Calculated properties

Compound & Symmetry & Method & Result \\
\hline
Y$_{3}$Rh$_{2}$Cu & P4/mmm, No. 123 & DFT-r2SCAN & ε$_{1}$ at 633 nm -4.7; ε$_{2}$ at 633 nm 10 \\
Sc3MgAu2 & Pmc21 & DFT-r2SCAN & ratio of absorption cross-section to particle volume for a small sphere suspended in water at wavelengths of 400 to 700 nm 19 μm²/μm³; ratio of absorption cross-section to particle volume for a small sphere suspended in water at wavelengths of 700 to 1350 nm 6.5 μm²/μm³ \\
C$_{16}$H$_{12}$F$_{3}$NO$_{4}$ & P-1, No. 2 & r²SCAN+rVV10 & per-atom electron population of the occupied C(2p) states 2.6; centre of gravity of the occupied C 2p states with respect to the top of the valence band -5.17 eV; per-atom electron population of the occupied H(1s) states 0.6; centre of gravity of the occupied H 1s states with respect to the top of the valence band -6.25 eV; per-atom electron population of the occupied O(2p) states 4.7; centre of gravity of the occupied O 2p states with respect to the top of the valence band -3.56 eV \\
Sc$_{2}$RhSi$_{3}$ & P6$_{3}$/mmc, No. 194 & DFT-r2SCAN & rigidity modulus 72.8 GPa; elastic modulus 183 GPa; Poisson's coefficient ν 0.25; calculated density 4.58 g/cm³; incompressibility K 115 GPa; A$_{U}$ 0.52 \\